Computed values

C2H5C5H4 overlayer on Al–Ni-terminated NiAl(110), simulation cell of 1.64 nm² in the surface plane by rev-vdW-DF2 => work function Φ at 2.4 nm⁻² 3.61 eV, average Bader charge per adsorbate at a coverage of 2.4 nm⁻² -0.79 e, work function Φ at 4.3 nm⁻² 3.59 eV, average Bader charge per adsorbate at a coverage of 4.3 nm⁻² -0.65 e
germanium replacing one host atom in the outermost plane of the iridium (111) surface by r²SCAN+rVV10 on rescaled rev-vdW-DF2 geometries (remark: the same calculation in rev-vdW-DF2 missed its lab check on pure metals) => substitutional formation energy E_form (Ge supplied by solid germanium, Ir removed to solid iridium) -0.88 eV, solute segregation energy (zero at the corresponding site 4.4 Å deep, negative where this site is more stable) -1.42 eV